Computed values

HSE06 predicts that trigonal Sr3HfFeRuO9 in P3m1, No. 156 has a largest local spin magnetic moment μ_spin of 1.990 μB.